compound; system; functional; remark; result
AlN; H-C pair (H_{i}–C_{N}), charge +1, spin 1/2, about Cs symmetry, nucleus: Al with 3 N at 1.83 to 1.88 Å, 1 H at 1.97 Å and 1 C at 2.03 Å, 2.03 Å from the atom with the most spin, mean of 2 alike; HSE06; -; "quadrupole coupling eQVzz/h of ²⁷Al 8.20 MHz; field-gradient asymmetry η 0.71; net spin on the atom (in its Voronoi cell) 0.010 electrons; net s spin on the atom (in its PAW sphere) -0.002 electrons; net p spin on the atom (in its PAW sphere) 0.004 electrons; net d spin on the atom (in its PAW sphere) 0.005 electrons"
F_O in a-InGaZnO4 (cooling rate 270 K/ps); Fermi level at Ec, μ referenced to ½E[F2] and ½E[O2]; HISS; "a learned potential made the glass; not checked against measurements"; standard deviation over sites of the formation energy (charge +1) 0.42 eV
a-HfO2 slab with 6.7 surface OH per nm²; "HfCl4 adsorbed on a full inhibitor layer of acetylacetone (enol) (bound by Hacac + OH* → C5H7O2* + H2O; 3.3 per nm²), slab cell with a surface area of 1.19 nm²"; transition-state theory on optB88-vdW//r2SCAN+rVV10; "not checked against measurements; one patch of a glass that a learned potential made; the adsorbed precursor has a lower state, perhaps behind a barrier; with estimated vibrations"; "log10 of the rate constant of molecular desorption in s⁻¹ (150 °C) 11.5; log10 of the rate constant of molecular desorption in s⁻¹ (250 °C) 12.9"
the reaction acac* + N2H4* → Hacac* + NH2NH* on Ru(10-15); Hacac: acetylacetone (enol), acac: acetylacetonate; harmonic transition-state theory on rev-vdW-DF2; this method missed its lab check on barriers; "log10 of the forward rate constant in s⁻¹ (200 °C, per site at unit coverages) 7.9; log10 of the forward rate constant in s⁻¹ (300 °C, per site at unit coverages) 8.7; log10 of the forward rate constant in s⁻¹ (400 °C, per site at unit coverages) 9.4; log10 of the backward rate constant in s⁻¹ (300 °C, per site at unit coverages) 10.0"